Calculated properties

With r2SCAN+U, we obtain for the (10-1) face of brannerite-type MnV2O6 (O termination above O and VO) a surface energy of 0.56 J/m².
Calculations on the (101) face of monoclinic YTa6C3S6 (C2/m) (3 S termination above YTa6C3) with r²SCAN yield a surface energy of 1.01 J/m².
With r²SCAN, we obtain for the (001) face of tetragonal Sc3Si (P4_2/n) (Sc (out of ScSi) termination above Si (out of ScSi) and 2 Sc) a surface energy of 1.39 J/m².
With r²SCAN, we obtain for the (103) surface of Ti2Ag (I4/mmm) (ending in Ti2Ag over Ti2Ag) a surface energy of 1.87 J/m².
With r²SCAN, we obtain for the (100) surface of Nb3Al2N (P4132) (ending in Nb over Al) a surface energy of 2.49 J/m².
Calculations on the (101) face of triclinic C11H18CdO10 (P-1) (H (out of H3O) termination above H2O (out of H3O) and O) with r2SCAN+rVV10 yield a surface energy of 0.25 J/m².
Calculations on the (001) surface of PrRe4Si2 (Cmmm) (ending in half a plane of PrRe2 over Re2Si2) with r²SCAN yield a surface energy of 2.80 J/m².
With r²SCAN, we obtain for the (100) surface of rutile VO2 (P42/mnm) (ending in O over V) a surface energy of 0.68 J/m².
With r²SCAN, we obtain for the (010) face of monoclinic La3BiO3 (C2/m) (La3BiO3 termination above La3BiO3) a surface energy of 1.01 J/m².
With r2SCAN+rVV10, we obtain for the (010) face of orthorhombic Bi3GaS6 (Cmc2_1) (2 S termination above S and 3 Bi) a surface energy of 0.52 J/m².
Calculations on the (310) face of monoclinic DyNi2B2 (C2/c) (NiB2 termination above Dy) with r²SCAN yield a surface energy of 2.18 J/m².
Calculations on the (110) face of monoclinic ZnAs2 (P2_1/c) (2 Zn termination above As) with r²SCAN yield a surface energy of 0.45 J/m².
With r²SCAN, we obtain for the (100) face of tetragonal NaPrTiO4 (P4/nmm) (NaPrTiO4 termination above NaPrTiO4) a surface energy of 1.04 J/m².
Calculations on the (021) surface of MnC6O6N2H6S2F6 (P-1) (ending in ON over F) with r2SCAN+U+rVV10 yield a surface energy of 1.12 J/m².
With r²SCAN, we obtain for the (010) face of monoclinic Y2SiO5 (P2_1/c) (O termination above Y2O2) a surface energy of 1.13 J/m².
Calculations on the (010) face of orthorhombic ordered GeTe0.8S0.2 (Imm2) (GeTe termination above Te) with r2SCAN+rVV10 yield a surface energy of 0.33 J/m².